First-principles data

Calculations on the (100) face of HfZr2Ga2 [P4/mbm] (7.2 Å film) with HSE06 (remark: doubtful: it includes the strain energy of another functional's geometry) yield a surface energy per unit area of 2.2 J/m2.
With PBEsol, we obtain for the (101) surface of Rb2TeCl2Br4 [I4/m] (6.1 Å film) a surface energy per unit area of 0.1 J/m2.
Calculations on the (100) face of MnAu3 [I4/mmm] (4.0 Å film) with HSE06 (remark: doubtful: it includes the strain energy of another functional's geometry) yield a surface energy per unit area of 1.1 J/m2.
Calculations on the (110) face of NaCl-type gallium(II) telluride (6.1 Å film) with PBEsol yield a surface energy per unit area of 0.5 J/m2.
With r²SCAN, we obtain for the (010) face of In4AlN5 [Cm] (6.9 Å film) a surface energy per unit area of 1.6 J/m2.
With HSE12s, we obtain for the (100) face of CoPt [P4/nmm] (10.7 Å film) (remark: doubtful: it includes the strain energy of another functional's geometry) a surface energy per unit area of 0.8 J/m2.
Calculations on the (100) face of HfGeO4 (hafnium germanate) [P4/nbm] (12.7 Å film) with r²SCAN yield a surface energy per unit area of 1.1 J/m2.
With MS2, we obtain for the (100) face of AcHO2 [P21] (12.7 Å film) (remark: doubtful: it includes the strain energy of another functional's geometry) a surface energy per unit area of 0.5 J/m2.
With r²SCAN, we obtain for the (110) face of Ni3Te2Se4 [C2/m] (14.4 Å film) a surface energy per unit area of 0.7 J/m2.
Calculations on the (11-20) face of YH2Cl [P6/mmm] (15.2 Å film) with PBEsol yield a surface energy per unit area of 0.6 J/m2.
With r²SCAN, we obtain for the (100) face of SrPd2Sb2 [P4/nmm] (6.9 Å film) a surface energy per unit area of 0.8 J/m2.
Calculations on the (110) surface of AgP3O8 [C2/m] (8.2 Å film) with HISS (remark: doubtful: it includes the strain energy of another functional's geometry) yield a surface energy per unit area of 0.1 J/m2.
Calculations on the (110) surface of ScCo [Pm-3m] (6.5 Å film) with r²SCAN yield a surface energy per unit area of 1.9 J/m2.
Calculations on the (100) face of Fe8Pt [I4/mmm] (4.3 Å film) with HSE06 (remark: doubtful: it includes the strain energy of another functional's geometry) yield a surface energy per unit area of 2.0 J/m2.
Calculations on the (100) surface of V8Mo [I4/mmm] (17.9 Å film) with PBEsol yield a surface energy per unit area of 2.8 J/m2.
Calculations on the (001) surface of MgAu8Ga2 [C2/m] (12.4 Å film) with PET-OMat-S (machine-learned potential) yield a surface energy per unit area of 0.7 J/m2.